{"formula": "YMnSiN", "case": "(100) film, about 7 Å thick (on the ordered crystal's own axes), with Co for the outermost Mn", "xc": "DFT (r2SCAN)", "remark": "doubtful", "work function [eV]": 3.60}
{"formula": "rhombohedral TiNb₂Mo₄Al", "sg": "R-3m", "case": "(10-10) slab, 3.9 Å film", "xc": "DFT (PBEsol)", "work function [eV]": 3.96}
{"formula": "tetragonal Nb₃Te₂", "sg": "I4/mmm", "case": "sheet, 1 layer", "xc": "DFT-LDA", "work function [eV]": 4.06}
{"formula": "RhAuIn₄", "case": "(101) film, about 7 Å thick ({111} on the underlying cubic axes), with Ga for the outermost In", "xc": "DFT-LDA", "work function [eV]": 4.32}
{"formula": "tetragonal YSc₂Al", "sg": "P4mm", "case": "(110) slab, 7.0 Å film", "xc": "DFT (r2SCAN)", "work function [eV]": 3.18}
{"formula": "monoclinic Sc₃Te₄", "sg": "C2/m", "case": "(110) slab, 3.9 Å film", "xc": "DFT (PBEsol)", "work function [eV]": 4.08}
{"formula": "tetragonal EuAu₂Ge₂", "sg": "I4/mmm", "case": "(100) slab, 4.4 Å film", "xc": "DFT (r2SCAN)", "work function [eV]": 4.20}
{"formula": "TiNb2Mo3", "sg": "Cmm2", "case": "(010) surface, 9.0 Å film", "xc": "r2SCAN+D3(BJ)-ATM", "work function [eV]": 4.56}
{"formula": "hexagonal LuAgSn", "sg": "P6₃mc", "case": "(10-10) slab, 8.0 Å film", "xc": "DFT (PBEsol)", "work function [eV]": 4.60}
{"formula": "tetragonal YNi₂Al₂", "sg": "I4/mmm", "case": "(100) slab, 7.9 Å film", "xc": "r2SCAN+rVV10", "work function [eV]": 4.10}
{"formula": "tetragonal BaZn₂InSn", "sg": "P4/nmm", "case": "(100) slab, 9.3 Å film", "xc": "hybrid DFT (HSE06)", "work function [eV]": 3.50}
{"formula": "hexagonal ZrIrAs", "sg": "P-62m", "case": "(10-10) slab, 5.7 Å film", "xc": "DFT (PBEsol)", "remark": "doubtful: the cells may differ in a second way, such as a distortion that only some of them made, so their differences needn't come from the stated change", "work function [eV]": 3.78}
{"formula": "orthorhombic BaMg₂Au", "sg": "Cmcm", "case": "(001) slab, 12.6 Å film", "xc": "PBEsol+D3", "work function [eV]": 3.22}
{"formula": "hexagonal Mg₂Ga", "sg": "P-62m", "case": "(10-10) slab, 6.7 Å film", "xc": "hybrid DFT (HSE06)", "work function [eV]": 3.96}
{"formula": "tetragonal ScHfCo₂", "sg": "P4/mmm", "case": "(110) slab, 4.4 Å film", "xc": "DFT (r2SCAN)", "work function [eV]": 3.82}
{"formula": "rhombohedral AuCu₅Sn₆", "sg": "R-3", "case": "(11-20) slab, 7.2 Å film", "xc": "hybrid DFT (HSE06)", "work function [eV]": 4.27}
{"formula": "CdCl2-type CoCl2", "sg": "R-3m", "case": "sheet, 2 layers", "xc": "DFT-LDA", "work function [eV]": 6.08}
{"formula": "monoclinic Nb₂WS₆", "sg": "C2/m", "case": "sheet, 2 layers", "xc": "HSE06+D3(BJ)", "work function [eV]": 5.74}
{"formula": "WSb2S", "sg": "C2/m", "case": "(010) surface, 7.9 Å film", "xc": "hybrid DFT (HSE06)", "work function [eV]": 4.35}
{"formula": "Pd₂AgGa", "case": "(110) film, about 8 Å thick", "xc": "DFT (r2SCAN)", "work function [eV]": 4.62}
{"formula": "hexagonal YAgSn", "sg": "P6₃mc", "case": "(10-10) slab, 16.2 Å film", "xc": "WC", "work function [eV]": 4.28}
{"formula": "monoclinic NiCu₂Sn₄", "sg": "C2/m", "case": "(001) slab, 15.4 Å film", "xc": "hybrid DFT (HSE06)", "remark": "doubtful", "work function [eV]": 4.12}
{"formula": "monoclinic Ag₂Cu₃Al₂", "sg": "C2/m", "case": "(001) slab, 20.8 Å film", "xc": "DFT (r2SCAN)", "work function [eV]": 4.17}
{"formula": "Pt₂Au", "case": "(0001) film, about 14 Å thick ({111} on the underlying cubic axes), with Ni for the outermost Pt", "xc": "HLE17", "work function [eV]": 5.18}